Calculated properties

Formula; Space group; Case; Theory; Remark; Result
ordered Hf0.5Ti0.5O2; P21/c; -; HSE06; -; computed minimum direct energy gap 3.767 eV
NiAs-type titanium arsenide; -; biaxially strained by -0.8% in the (0001) plane; r2SCAN; -; average volume per atom 17.5 Å^3/atom
indium gallium aluminum oxide (In2GaAlO6); P-6m2; pressure: 4 GPa; LDA; -; volume change -1.837 %
nickel zinc titanium oxide (NiZnTi2O6); R3; -; SevenNet-0 (machine-learned potential); -; bulk modulus B0 157 GPa
Ti2NbHfSi4; Pmmm; -; PBE; -; average volume per atom 15.8 Å^3/atom
zinc nickel oxide (ZnNi2O4); Fd-3m; -; PBEsol; -; magnetization M 0.28 μB/atom
Ru-Pt-Ni compound Ru2PtNi; P4/mmm; -; RPBE; -; "DOS within ~0.2 eV of EF 1.796 states/eV per atom; ⟨vF⟩ 2.832 10⁵ m/s; VRH shear modulus G 121.0 GPa; E_Hill 313.4 GPa; elastic stiffness c11 392.0 GPa; elastic stiffness c12 179.7 GPa"
cobalt nickel silicide (Co4NiSi10); I4/m; -; PW91; -; DOS within ~0.4 eV of EF 0.282 states/eV per atom
Sn2GeSiO8; I-4; -; PBEsol; without LO-TO splitting; top zone-centre optical mode 847 cm-1
platinum cobalt nickel silicide (PtCoNiSi6); Imm2; -; MACE-MPA-0 (machine-learned potential); without LO-TO splitting; top zone-centre optical mode 362 cm-1
lead cadmium selenide (PbCdSe2); P-6m2; -; r2SCAN+rVV10; -; "density ρ 5.730 g/cm^3; mean NN distance 2.700 Å; unit-cell parameter a 4.295 Å; c-axis length 17.33 Å; Cd-site bond length averaged over the 3 nearest neighbours 2.556 Å"
BaMgSe2; R-3m; -; PBE; without LO-TO splitting; top zone-centre optical mode 227 cm-1